DFT results

At the r2SCAN+rVV10 level, the neodymium oxychloride (001) [P4/nmm]/barium peroxide (110) [I4/mmm] interface shows an ideal work of separation (W_sep) of 0.267 J m⁻², a d_min (film–substrate) of 3.25 Å and an interface dipole potential step ΔV of 0.303 eV.
At the r2SCAN+rVV10 level, the YCu5(10-10) [P6/mmm]/zinc sulfide (110) [F-43m] interface (remark: this method failed a lab check: work of separation) shows an ideal work of separation (W_sep) of 1.69 J m⁻².
At the r2SCAN+rVV10 level, the niobium arsenide (101) [I41md]/aluminum nitride (10-10) [P63mc] interface (remark: this method failed a lab check: work of separation) shows an ideal work of separation (W_sep) of 1.68 J m⁻².
According to r2SCAN+rVV10, the potassium bromide (110) [Fm-3m]/indium antimonide (110) [F-43m] interface, fit 2 has an ideal work of separation (W_sep) of 0.467 J m⁻², a d_min (film–substrate) of 2.92 Å and an interface dipole potential step ΔV of -1.45 eV.
At the r2SCAN+rVV10 level, the divanadium carbide (110) [Pbcn]/tin selenide (111) [Cmcm] interface (remark: this method failed a lab check: work of separation) shows an ideal work of separation (W_sep) of 3.14 J m⁻².
At the r2SCAN+rVV10 level, the magnesium fluoride (110) [P42/mnm]/germanium(100) [Fd-3m] interface, fit 2 shows an ideal work of separation (W_sep) of 0.585 J m⁻², a d_min (film–substrate) of 2.07 Å and an interface dipole potential step ΔV of 0.115 eV.
At the r2SCAN+rVV10 level, R-3m Ba3Nb2O8(01-12) on Fd-3m Si(100), fit 2 shows an ideal work of separation (W_sep) of 1.17 J m⁻², a d_min (film–substrate) of 1.69 Å and an interface dipole potential step ΔV of -1.42 eV.
According to r2SCAN+rVV10, the yttrium hexaboride (110) [Pm-3m]/strontium hafnate (001) [Pnma] interface (remark: this method failed a lab check: work of separation) has an ideal work of separation (W_sep) of 2.10 J m⁻².